- tetragonal BaSnSb (P4/nmm): r2SCAN+rVV10 zz component of the Sb electric-field-gradient tensor in its principal axis system 22.4 ×10²¹ V/m², (V$_{xx}$ − V$_{yy}$)/V$_{zz}$ at the Sb site 0.00, magnitude of C$_{Q}$(Sb) 294 MHz, frequency of the uppermost Sb NQR line 88.2 MHz